Simulation summary

SevenNet-0 (machine-learned potential) run on Cr3NAs [I4/mcm], (100) surface, 7.9 Å film finished: surface energy γ = 1.56 J/m²